Crystal & System & Theory & Remark & Result \\
\hline
lone vanadium atom on a free-standing one-layer 1T-TiS2 membrane with one missing S atom in the top face & - & rev-vdW-DF2 on r²SCAN+rVV10 geometries & not checked against measurements; a trap on the path costs more to leave; assumes that the spin changes freely & out-of-plane diffusion barrier across the sheet from the top side, from the landing site 0.42 eV; bottom-to-top penetration barrier (E_b) from the as-landed adsorbed state 0.91 eV \\
SiO2 on 4H-SiC(0001) and (000-1) & Si atom (bonded to 4 C at 1.84 to 1.92 Å; bonded to the added C; 5.7 Å into the 4H-SiC from the interface at the Si face (0001) of 4H-SiC) at interstitial C (charge +2; 6.8 Å into the 4H-SiC from the interface at the Si face (0001) of 4H-SiC) in a stack & PBEsol ΔSCF on HSE06 geometries & atoms' shifts narrowly missed their lab check; one small model of the interface; the frozen core made Si's shifts 12% too large in test molecules & Si 2p core-level shift (CLS) referenced to the average binding energy inside the 4H-SiC with the defect absent 1.17 eV; initial-state (IS) core-level shift ΔE_IS of Si 2p, with the mean binding energy inside defect-free 4H-SiC taken as zero 1.27 eV; Si 2p binding energy shift due to final-state effects, relative to the average inside the 4H-SiC with the defect absent -0.10 eV \\
rearranged bare C54-TiSi2(001) carrying 11.5 adsorbed O per nm² & removal of one surface atom as TiO2(g), surface area of 1.57 nm² per cell & r²SCAN+rVV10 & not checked against measurements; a rebuilt layer, which a real surface needn't reach; an upper bound; r2SCAN+rVV10's magnetism here may be an artefact & lowest-energy removal cost among the sites examined, any ligands taken off the surface 7.95 eV \\
amorphous mixed oxide of indium, gallium and zinc in the atomic proportions 1:4:1 & O atom (neighbours Ga at 1.84 Å (which has 4 O), Ga at 1.85 Å (3 O), Zn at 1.97 Å (4 O); 3.22 Å from the defect) at an O vacancy holding one H (charge 0; as H on metal; the missing O was bonded to 2 Ga and 1 Zn; nearest metals Ga at 1.8 Å, Ga at 1.9 Å, Zn at 2.1 Å, Zn at 3.5 Å and In at 3.7 Å) & LAK on r²SCAN geometries & not checked against measurements; a learned potential made the glass; it may ionize in a larger cell; this form is never the stable one in HSE06 & isotropic component of the ¹⁷O hyperfine tensor -67.9 MHz; ¹⁷O HFC tensor principal value of least magnitude -55.7 MHz; ¹⁷O hyperfine tensor eigenvalue of second-largest magnitude -55.9 MHz; ¹⁷O hyperfine principal value (largest in magnitude) -91.9 MHz \\
gas-phase ligand exchange MoHCp(CO)3 + Zn(C2H5)2 → Mo(C2H5)Cp(CO)3 + ZnH(C2H5) & - & transition-state theory with Eckart tunneling on PW6B95-D3(BJ)//ωB97X-D3(BJ) & not checked against measurements; a lower saddle may exist & common logarithm of the high-pressure limiting rate coefficient in cm³ molecule⁻¹ s⁻¹ at 100 °C -40.7; common logarithm of the high-pressure limiting rate coefficient in cm³ molecule⁻¹ s⁻¹ at 200 °C -35.5; common logarithm of the high-pressure limiting rate coefficient in cm³ molecule⁻¹ s⁻¹ at 300 °C -32.0; common logarithm of the high-pressure limiting rate coefficient in cm³ molecule⁻¹ s⁻¹ at 400 °C -29.6 \\
the gas-phase protolysis Ir(acac)(CO)2 + (CH3)3CNH2 → Ir((CH3)3CNH)(CO)2 + Hacac & Hacac: acetylacetone (enol), acac: acetylacetonate & collision-limit rate theory on ωB97M-V//ωB97X-D3(BJ) & this method missed its lab check on rates; no saddle was found, and the real rate may be far lower & common logarithm of an upper bound on the high-pressure-limit reaction probability per collision at 100 °C -17.0; common logarithm of an upper bound on the high-pressure-limit reaction probability per collision at 200 °C -13.2; common logarithm of an upper bound on the high-pressure-limit reaction probability per collision at 300 °C -10.8; common logarithm of an upper bound on the high-pressure-limit reaction probability per collision at 400 °C -9.1 \\
m-zirconium dioxide & pair made of a Ca atom occupying a Zr lattice site and a N atom occupying an O lattice site (Ca_Zr–N_O), charge +2, spin 1/2, on the O site with 3 Zr at a mean 2.09 Å, about C1 symmetry, nucleus: N with 2 O at 1.33 to 1.37 Å, 2 Zr at 2.48 to 2.58 Å and 1 Ca at 2.94 Å, part of the defect and with the most spin & r²SCAN on HSE06 geometries & - & ¹⁴N NQCC 4.92 MHz; N↑ − N↓ in the atom's Voronoi cell 0.632 electrons \\
clean NiSi(010) surface (indexed in Pnma with b as the shortest axis) & C atom (bonded to 2 H, O and C; one of 4 alike) of intact adsorbed Si(OEt)4, adsorbed at a surface density of 0.44 × 10¹⁴ per cm² & r²SCAN ΔSCF on r²SCAN+rVV10 geometries & not checked against measurements; the thin slab distorts; the surface is metastable, as it has a lower form & core-level C 1s binding-energy shift (relative to C bonded to 2 H, O and C in gaseous Si(OEt)4, after adding the adsorbate-free surface's work function) 0.08 eV; initial-state part of the C 1s shift (relative to C bonded to 2 H, O and C in gaseous Si(OEt)4, after adding the adsorbate-free surface's work function) 2.01 eV; final-state (screening) part of the C 1s shift (relative to C bonded to 2 H, O and C in gaseous Si(OEt)4, after adding the adsorbate-free surface's work function) -1.93 eV \\
the gas-phase dissociation CoCp(CO)(NCMe) → CoCp(NCMe) + CO & NCMe: acetonitrile & r²SCAN-D4//ωB97X-D3(BJ) & not checked against measurements; the double hybrid and the other functionals disagree; a ground state's spin is unsure & dissociation energy at 0 K 1.52 eV \\
tetragonal P42/nmc ZrO2 with Ge and Ce substituting 6.25% and 6.25% of the cations, respectively & zero stress, one Zr28Ge2Ce2O64 special quasirandom structure (SQS) & r²SCAN & not checked against measurements & pseudocubic short-axis length 5.113 Å; b_pc (a_pc ≤ b_pc ≤ c_pc) 5.148 Å; pseudocubic long-axis length 5.150 Å \\
cubic scandia & Ar_i diffusion, path: the lowest for long-range travel, charge 0 & GGA-PBEsol & not checked against measurements & lowest principal value of the migration dipole tensor, P_saddle − ⟨P_ground⟩ with the ground state averaged over its orientations (positive when it dilates the lattice) -8.5 eV; intermediate principal value of the saddle-point elastic dipole tensor relative to the orientation-averaged ground state (positive = expansive) 4.4 eV; largest principal value of the saddle-point elastic dipole tensor relative to the orientationally averaged ground-state dipole tensor (positive for lattice expansion) 9.2 eV \\
pristine ZrN(100) surface & etch step *NH2 + *NH → *N + NH3(g) (NH3 forming from NH2 and a neighbouring NH; once the site has reacted with 3 HF), surface area of 1.36 nm² per cell & RPBE//r²SCAN+rVV10 & not checked against measurements; a higher saddle may lie on the way; its electronic state is in doubt; the initial surface may have a lower form; the saddle covers only a later part of the step; the saddle covers only part of the step & energy barrier of the back reaction from the adsorbed products 1.37 eV \\